Simulation summary

G0W0@r2SCAN, with spin-orbit coupling where it matters, averaged at 300 K, over all directions gives Ca2Sb2O7 (space group Imma, #74) (start: r²SCAN, carriers: holes) an average hole effective mass (G0W0) of 2.37 m_e.
HSE06 with independent particles predicts that Bi8TiF6 (space group P4/nmm, #129) has an ε_∞ (HSE06-IPA) of 11.46 and an α at 193 nm based on the HSE06 electronic structure of 109.06 per μm.
Boltzmann equation in r2SCAN+U gives Pt2TiO6 (space group P-31m, #162) (temperature: 300) an average κ_lat (r2SCAN+U, 300 K) of 29.0 W m-1 K-1, a r2SCAN+U BTE phonon thermal conductivity κ_ph in the direction of poorest heat conduction at 300 K of 20.84 W m-1 K-1, a r2SCAN+U Boltzmann-transport phonon thermal conductivity anisotropy factor (highest/lowest direction) at T = 300 K of 1.59, an average frequency-normalised phonon broadening at 300 K from r2SCAN+U Boltzmann transport calculations of 0.85 % and a coherence fraction κ_C/κ_L at 300 K (r2SCAN+U, BTE) of 1.37 %.
r2SCANh predicts that Ca6CBi2 (space group Fm-3m, #225) has a calculated min. direct gap of 1.35 eV, a density ρ of 4.30 g/cm3 and an energy relative to the most stable decomposition products of 12 meV per atom.
strained cells' stresses (r2SCAN) predicts that AgGa5S8 (space group P-42m) has a longitudinal (P-wave) modulus fed into AMSET of 75 GPa.
r2SCAN+U predicts that FeV2O6 (space group C2/c, #15) has an atomic volume of 16 Å3/atom.
r²SCAN gives the (20-1) surface of Hg2Ge2AsP3 (space group C2) an E_surf of 0.6 J/m².
As measured, ZnO (P63mc) has a density of 5.68 g/cm³ (hexagonal (6mm), single crystal) and a cohesive energy of 724 kJ/mol, or 3.75 eV per atom (hexagonal, atomization energy at 0 K). r²SCAN gives B4 ZnO a density ρ of 5.72 g/cm3, an energy relative to the most stable decomposition products of -971 meV per atom and a cohesive energy of the solid of 3.79 eV atom⁻¹.